First-principles data

compound	system	functional	remark	result
otherwise H-covered Si(001)-2×1 with unrebonded SB steps	reaction Ge2H6(g) → Ge2H5* + H* (dissociative adsorption) at two neighbouring atoms of a step's edge (bare Si and bare Si), 4.73 nm² cell	transition-state theory on RPBE//r2SCAN+rVV10	r2SCAN+rVV10 missed its lab check on barriers; a barrierless path may exist; a spin crossing wasn't calculated	log10 of the rate of crossing the barrier in s⁻¹ (from the gas at 1 Torr, per free site, 400 °C) -1.9; log10 of the rate of crossing the barrier in s⁻¹ (from the gas at 1 Torr, per free site, 600 °C) -1.1; log10 of the rate of crossing the barrier in s⁻¹ (from the gas at 1 Torr, per free site, 800 °C) -0.5; log10 of the rate of crossing the barrier in s⁻¹ (from the gas at 1 Torr, per free site, 1000 °C) -0.1
hydroxylated α-quartz SiO2(0001) (9.7 geminal silanols/nm²)	etch step (*O)2SiF2 + CF4(g) → (*O)SiF3 + *OCF3 (CF4 breaking the Si-O back bond), simulation cell of 1.44 nm²	transition-state theory on HSE06-D3(BJ)//r2SCAN+rVV10 with a ωB97M-V cluster correction	r2SCAN+rVV10 missed its lab check on barriers; a lower path may exist	log10 of the rate of crossing the barrier in s⁻¹ (from the gas at 1 Torr, per free site, 25 °C) -74.7; log10 of the rate of crossing the barrier in s⁻¹ (from the gas at 1 Torr, per free site, 250 °C) -42.2; log10 of the rate of crossing the barrier in s⁻¹ (from the gas at 1 Torr, per free site, 600 °C) -24.8; log10 of the rate constant of crossing the barrier in s⁻¹ (from the adsorbed state, 25 °C) -66.4
H-passivated Si(001)-2×1, except at the reaction site, with a single Ge atom in the closest non-bonded top-layer site of the same type	reaction SiH2Cl2(g) → SiH2Cl* + Cl* (dissociative adsorption) at the two atoms of one dimer (bare Si and bare Si), A = 2.36 nm² per surface cell	transition-state theory on rev-vdW-DF2//r2SCAN+rVV10	r2SCAN+rVV10 missed its lab check on barriers	log10 of the rate of crossing the barrier in s⁻¹ (from the gas at 1 Torr, per free site, 400 °C) 3.0; log10 of the rate of crossing the barrier in s⁻¹ (from the gas at 1 Torr, per free site, 600 °C) 2.6; log10 of the rate of crossing the barrier in s⁻¹ (from the gas at 1 Torr, per free site, 800 °C) 2.5; log10 of the rate of crossing the barrier in s⁻¹ (from the gas at 1 Torr, per free site, 1000 °C) 2.4; log10 of the rate constant of crossing the barrier in s⁻¹ (from the adsorbed state, 400 °C) 11.3; log10 of the rate constant of crossing the barrier in s⁻¹ (from the adsorbed state, 600 °C) 11.5
amorphous InGaZnO4 with 6.9 OH per nm²	reaction O-ZrCl3* + H2O → O-ZrCl2(OH)* + HCl (co-reactant's ligand exchange; following O-H* + ZrCl4 → O-ZrCl3* + HCl; the grafted Zr is bonded to one O and one OH of the surface), 1.16 nm² cell	transition-state theory on HSE06-D3(BJ)//r2SCAN+rVV10	r2SCAN+rVV10 missed its lab check on barriers; a higher saddle may lie on the way; one patch of a glass that a learned potential made; other bonds change too; the products lie above the transition state; the reference surface relaxed to a lower form	log10 of the rate of crossing the barrier in s⁻¹ (from the gas at 1 Torr, per free site, 200 °C) 0.4; log10 of the rate of crossing the barrier in s⁻¹ (from the gas at 1 Torr, per free site, 300 °C) 0.9; log10 of the rate of crossing the barrier in s⁻¹ (from the gas at 1 Torr, per free site, 400 °C) 1.3; log10 of the rate constant of crossing the barrier in s⁻¹ (from the adsorbed state, 100 °C) -1.6; log10 of the rate constant of crossing the barrier in s⁻¹ (from the adsorbed state, 200 °C) 1.6; log10 of the rate constant of crossing the barrier in s⁻¹ (from the adsorbed state, 300 °C) 3.7
clean Ge(111)-2×2 with adatoms	reaction SiH3CH3(g) → SiH2CH3* + H* (dissociative adsorption; SiH2CH3 goes to the Ge rest atom and H to the Ge adatom) at an adatom and the nearest rest atom (bare Ge and bare Ge), 1.66 nm² cell	transition-state theory on HSE06-D3(BJ)//r2SCAN+rVV10	r2SCAN+rVV10 missed its lab check on barriers; a lower path may exist	log10 of the rate of crossing the barrier in s⁻¹ (from the gas at 1 Torr, per free site, 300 °C) -2.0; log10 of the rate of crossing the barrier in s⁻¹ (from the gas at 1 Torr, per free site, 400 °C) -1.5; log10 of the rate of crossing the barrier in s⁻¹ (from the gas at 1 Torr, per free site, 500 °C) -1.1; log10 of the rate constant of crossing the barrier in s⁻¹ (from the adsorbed state, 300 °C) 4.7; log10 of the rate constant of crossing the barrier in s⁻¹ (from the adsorbed state, 400 °C) 5.6; log10 of the rate constant of crossing the barrier in s⁻¹ (from the adsorbed state, 500 °C) 6.3
F-terminated α-Al2O3(0001) (10.2 F/nm²)	ligand transfer F* + SiCl4 → Cl* + SiFCl3, which hands Cl to a top Al atom (originally bonded to 2 O and 2 F), surface area of 1.37 nm² per cell	transition-state theory on RPBE//r2SCAN+rVV10	r2SCAN+rVV10 missed its lab check on barriers; the starting site has a lower form	log10 of the rate of crossing the barrier in s⁻¹ (from the gas at 1 Torr, per free site, 150 °C) -13.6; log10 of the rate of crossing the barrier in s⁻¹ (from the gas at 1 Torr, per free site, 250 °C) -10.8; log10 of the rate of crossing the barrier in s⁻¹ (from the gas at 1 Torr, per free site, 350 °C) -8.9
Ir (111) surface, no adsorbates	etch step HF(g) → F (on 1 Ir) + H (on 1 Ir) (HF breaking its H-F bond), surface area of 1.02 nm² per cell	transition-state theory on RPBE//r2SCAN+rVV10	not checked against measurements	log10 of the rate of crossing the barrier in s⁻¹ (from the gas at 1 Torr, per free site, 25 °C) -8.9; log10 of the rate of crossing the barrier in s⁻¹ (from the gas at 1 Torr, per free site, 250 °C) -3.8; log10 of the rate of crossing the barrier in s⁻¹ (from the gas at 1 Torr, per free site, 600 °C) -1.0
clean GaAs (110)	reaction Zn(CH3)2(g) → ZnCH3* + CH3* (dissociative adsorption; ZnCH3 goes to the As atom and CH3 to the Ga atom) at two bonded surface atoms (bare Ga and bare As), A = 1.35 nm² per surface cell	transition-state theory on rev-vdW-DF2//r2SCAN+rVV10	r2SCAN+rVV10 missed its lab check on barriers; a barrierless path may exist; a lower path may exist	log10 of the rate of crossing the barrier in s⁻¹ (from the gas at 1 Torr, per free site, 400 °C) 2.7; log10 of the rate of crossing the barrier in s⁻¹ (from the gas at 1 Torr, per free site, 550 °C) 2.5; log10 of the rate of crossing the barrier in s⁻¹ (from the gas at 1 Torr, per free site, 700 °C) 2.5; log10 of the rate constant of crossing the barrier in s⁻¹ (from the adsorbed state, 400 °C) 11.8; log10 of the rate constant of crossing the barrier in s⁻¹ (from the adsorbed state, 550 °C) 11.9; log10 of the rate constant of crossing the barrier in s⁻¹ (from the adsorbed state, 700 °C) 11.9
(0001) surface of β-Si3N4 covered by 6.0 NH2 and 6.0 NH per nm²	reaction N-H* + SiH2I2 → N-SiH2I* + HI (first ligand exchange), A = 1.50 nm² per surface cell	transition-state theory on ωB97M-V//r2SCAN+rVV10	r2SCAN+rVV10 missed its lab check on barriers; the products lie above the transition state	log10 of the rate of crossing the barrier in s⁻¹ (from the gas at 1 Torr, per free site, 100 °C) 3.9; log10 of the rate of crossing the barrier in s⁻¹ (from the gas at 1 Torr, per free site, 200 °C) 2.9; log10 of the rate of crossing the barrier in s⁻¹ (from the gas at 1 Torr, per free site, 300 °C) 2.3; log10 of the rate of crossing the barrier in s⁻¹ (from the gas at 1 Torr, per free site, 400 °C) 1.9; log10 of the rate constant of crossing the barrier in s⁻¹ (from the adsorbed state, 100 °C) 8.9; log10 of the rate constant of crossing the barrier in s⁻¹ (from the adsorbed state, 200 °C) 9.6
hydroxylated hexagonal La2O3(0001) surface with 10.0 OH/nm²	reaction O-HfCl3* + H2O → O-HfCl2(OH)* + HCl (co-reactant's ligand exchange; following O-H* + HfCl4 → O-HfCl3* + HCl; the grafted Hf is bonded to one O and two OH of the surface), A = 1.20 nm² per surface cell	transition-state theory on HSE06-D3(BJ)//r2SCAN+rVV10	r2SCAN+rVV10 missed its lab check on barriers; a higher saddle may lie on the way; a lower path may exist; the barrier may be largely the molecule's release from another site	log10 of the rate of crossing the barrier in s⁻¹ (from the gas at 1 Torr, per free site, 200 °C) -6.8; log10 of the rate of crossing the barrier in s⁻¹ (from the gas at 1 Torr, per free site, 300 °C) -5.4; log10 of the rate of crossing the barrier in s⁻¹ (from the gas at 1 Torr, per free site, 400 °C) -4.4; log10 of the rate constant of crossing the barrier in s⁻¹ (from the adsorbed state, 100 °C) -9.9; log10 of the rate constant of crossing the barrier in s⁻¹ (from the adsorbed state, 200 °C) -5.2; log10 of the rate constant of crossing the barrier in s⁻¹ (from the adsorbed state, 300 °C) -2.2
H-terminated In0.5Ga0.5P(001)-(2×2)	reaction Al(CH3)3(g) + H* → Al(CH3)2* + CH4(g) (exchange with a surface group; the molecule's C atom bonds to the surface group's H atom, and the rest of the molecule stays on the surface) at a surface P atom, one hydrogen atom per dimer, 1.28 nm² surface cell	transition-state theory on ωB97M-V//r2SCAN+rVV10	not checked against measurements; one random arrangement of the alloy	log10 of the rate of crossing the barrier in s⁻¹ (from the gas at 1 Torr, per free site, 400 °C) 0.4; log10 of the rate of crossing the barrier in s⁻¹ (from the gas at 1 Torr, per free site, 550 °C) 0.5; log10 of the rate of crossing the barrier in s⁻¹ (from the gas at 1 Torr, per free site, 700 °C) 0.6; log10 of the rate constant of crossing the barrier in s⁻¹ (from the adsorbed state, 400 °C) 4.9; log10 of the rate constant of crossing the barrier in s⁻¹ (from the adsorbed state, 550 °C) 6.5; log10 of the rate constant of crossing the barrier in s⁻¹ (from the adsorbed state, 700 °C) 7.5
F-covered monoclinic HfO2(-111), 18.3 F atoms/nm²	ligand transfer F* + AlCl(CH3)2 → CH3* + AlFCl(CH3), which hands CH3 to a top Hf atom (originally bonded to 5 F and 3 O), surface area of 1.31 nm² per cell	transition-state theory on r2SCAN+rVV10	this method missed its lab check on barriers; a higher saddle may lie on the way; other bonds change too; the barrier may be largely the molecule's release from another site; the products lie above the transition state; the starting site has a lower form; the surface is metastable, as it has a lower form	log10 of the rate of crossing the barrier in s⁻¹ (from the gas at 1 Torr, per free site, 350 °C) 1.8; log10 of the rate constant of crossing the barrier in s⁻¹ (from the adsorbed state, 150 °C) -0.5; log10 of the rate constant of crossing the barrier in s⁻¹ (from the adsorbed state, 250 °C) 1.9; log10 of the rate constant of crossing the barrier in s⁻¹ (from the adsorbed state, 350 °C) 3.6
otherwise hydrogen-covered 4H-SiC(0001)	reaction SiHCl3(g) → SiCl3* + H* (dissociative adsorption) at two neighbouring top atoms (bare Si and bare Si), A = 0.98 nm² per surface cell	transition-state theory on HSE06-D3(BJ)//r2SCAN+rVV10	r2SCAN+rVV10 missed its lab check on barriers; a barrierless path may exist; a spin crossing wasn't calculated; its electronic state is in doubt	log10 of the rate of crossing the barrier in s⁻¹ (from the gas at 1 Torr, per free site, 1100 °C) 3.8; log10 of the rate of crossing the barrier in s⁻¹ (from the gas at 1 Torr, per free site, 1350 °C) 3.6; log10 of the rate of crossing the barrier in s⁻¹ (from the gas at 1 Torr, per free site, 1600 °C) 3.6
GaN(0001) under +1.5% lateral strain with an adlayer of hydrogen outside the reaction site	reaction NH3(g) + CH3* → NH2* + CH4(g) (exchange with a surface group; the molecule's H atom bonds to the surface group's C atom, and the rest of the molecule stays on the surface) at a surface Ga atom, 75% H coverage of the top-layer atoms, H bonded to a neighbouring Ga, lateral cell area 1.08 nm²	transition-state theory on ωB97M-V//r2SCAN+rVV10	not checked against measurements	log10 of the rate of crossing the barrier in s⁻¹ (from the gas at 1 Torr, per free site, 700 °C) 3.3; log10 of the rate of crossing the barrier in s⁻¹ (from the gas at 1 Torr, per free site, 900 °C) 3.2; log10 of the rate of crossing the barrier in s⁻¹ (from the gas at 1 Torr, per free site, 1100 °C) 3.1; log10 of the rate constant of crossing the barrier in s⁻¹ (from the adsorbed state, 700 °C) 5.0; log10 of the rate constant of crossing the barrier in s⁻¹ (from the adsorbed state, 900 °C) 6.4; log10 of the rate constant of crossing the barrier in s⁻¹ (from the adsorbed state, 1100 °C) 7.4
(0001) LaF3	ligand transfer F* + SiHCl(CH3)2 → Cl* + SiHF(CH3)2, which hands Cl to a top La atom (originally bonded to 9 F), surface area of 1.33 nm² per cell	transition-state theory on HSE06-D3(BJ)//r2SCAN+rVV10	r2SCAN+rVV10 missed its lab check on barriers	log10 of the rate of crossing the barrier in s⁻¹ (from the gas at 1 Torr, per free site, 150 °C) 0.1; log10 of the rate of crossing the barrier in s⁻¹ (from the gas at 1 Torr, per free site, 250 °C) 0.1; log10 of the rate of crossing the barrier in s⁻¹ (from the gas at 1 Torr, per free site, 350 °C) 0.1; log10 of the rate constant of crossing the barrier in s⁻¹ (from the adsorbed state, 150 °C) 5.1; log10 of the rate constant of crossing the barrier in s⁻¹ (from the adsorbed state, 250 °C) 6.4; log10 of the rate constant of crossing the barrier in s⁻¹ (from the adsorbed state, 350 °C) 7.2